Computed values

| Crystal | Symmetry | Case | Functional | Remark | Result | observed |
|---|---|---|---|---|---|---|
| C10H8As3O6V | C2 | - | rVV10 | - | lowest zone-centre optic mode frequency (negative when imaginary) -104.3 1/cm | - |
| Ca2OF2 | P-3m1 | - | r2SCAN | - | lowest zone-centre optic mode frequency (negative when imaginary) 159.1 1/cm; orientationally averaged electronic relative permittivity εr,∞ 2.715; orientationally averaged refractive index in the long-wavelength limit 1.648; refractive index difference ne − no -0.060 | - |
| AlBN2 | R3m | on the lattice of GaBN2 | HSE06 | - | lowest zone-centre optic mode frequency (negative when imaginary) 318.4 1/cm | - |
| Al5CoTa | P4/mmm | - | PET-OMat-S (machine-learned potential) | - | lowest zone-centre optic mode frequency (negative when imaginary) 137.3 1/cm | - |
| C18Br6 | Fdd2 | - | r²SCAN+D3(BJ) | - | lowest zone-centre optic mode frequency (negative when imaginary) 14.45 1/cm | - |
| MgSb2O6 | P-31m | - | PBEsol | - | lowest zone-centre optic mode frequency (negative when imaginary) 117.0 1/cm; orientationally averaged electronic relative permittivity εr,∞ 3.822; orientationally averaged refractive index in the long-wavelength limit 1.955; refractive index difference ne − no -0.192 | MgSb2O6 (bystromite, P42/mnm): refractive index = 1.885 (at 589 nm) |
| CuNi2Mo | I4/mmm | - | MACE-MPA-0 (machine-learned potential) | - | lowest zone-centre optic mode frequency (negative when imaginary) 153.3 1/cm | - |
| MoNbHfS6 | R3 | - | rVV10 | not the ground state | lowest zone-centre optic mode frequency (negative when imaginary) 34.33 1/cm | - |